{"compound": "Ca2Ga3GeN4Sr2", "space_group": "Pm", "system": "on the lattice of Sr2Ca2Si3GeN4", "method": "DFT-LDA", "DOS within ~0.4 eV of E_F [states/eV per atom]": 0.176}
{"compound": "Ni4CuSe8", "space_group": "F-43m", "method": "GGA-PBEsol", "DOS within ~0.4 eV of E_F [states/eV per atom]": 0.596}
{"compound": "La3Mg4Sr", "space_group": "P4/mmm", "method": "r2SCAN+SOC", "DOS within ~0.4 eV of E_F [states/eV per atom]": 1.016}
{"compound": "CoMoPt2", "space_group": "Pmm2", "system": "spins up-up-down-down", "method": "WC", "DOS within ~0.4 eV of E_F [states/eV per atom]": 1.027, "maximum spin magnetic moment on a single atom [μ_B]": 1.670, "energy relative to the state initialized with parallel spins [meV per Co atom]": 19.61}
{"compound": "In3Ga3N3PAs2", "space_group": "P1", "method": "r2SCAN-L", "DOS within ~0.4 eV of E_F [states/eV per atom]": 0.153}
{"compound": "Ta3VMn4Co8", "space_group": "Pm-3m", "system": "+1.5% biaxial strain in the (111) plane, other dimensions held", "method": "r²SCAN", "DOS within ~0.4 eV of E_F [states/eV per atom]": 0.461, "spin polarization around the Fermi energy [%]": 73.50, "maximum spin magnetic moment on a single atom [μ_B]": 3.605}
{"compound": "Pb2Rh2U", "space_group": "I4/mmm", "method": "HISS", "DOS within ~0.4 eV of E_F [states/eV per atom]": 0.332, "maximum spin magnetic moment on a single atom [μ_B]": 2.964}
{"compound": "CoPd2Ni9", "space_group": "P4/mmm", "method": "GGA-PBEsol", "DOS within ~0.4 eV of E_F [states/eV per atom]": 1.435, "spin polarization around the Fermi energy [%]": -63.56, "maximum spin magnetic moment on a single atom [μ_B]": 1.788}